Calculated properties

crystal; space group; case; functional; calculated energy band gap [eV]
Cu2SiSe3; No. 9; +3% equibiaxial strain in (100); HSE06; 1.2
C16H6N4O4; No. 4; at a pressure of 3 GPa; r2SCAN+D3(BJ); 1.3
Ti5Pt4NiGe5; No. 160; at a pressure of 3 GPa; r2SCAN; 0.9
Cs3Ag2I; P4/mmm; -; HSE06; 0.5
Mg5PdIn2; No. 139; -; HSE06; 0.0
Ge2Sn3ZnO6; No. 99; -; evGW@r2SCAN; 1.4
NbMoSi2C4; P3m1; P3m1 order with 30% unlike pairs; PBEsol; 0.0
PdGeSi; P4/nmm; -; MS-B86bl; 0.0
Li2SnGeS4; Cm; -0.5% biaxial strain in the (100) plane; HSE06; 2.7
Hf2Ni3Cu3; R32; -; TPSS; 0.0
Rb2KCrI6; No. 164; -; r2SCAN0; 2.9
Co2Al5; No. 166; FM state; PBEsol; 0.0
C20H14N2; No. 2; at a pressure of 2 GPa; DD-RSH-CAM; 3.6
Cd4S3Se; No. 31; -; r2SCAN; 1.5
InGa3Al2N6; No. 21; -3% equibiaxial strain in (001); GW (G0W0@PBEsol); 3.0
Cd7MgS7Se; No. 160; -; HSE06; 2.2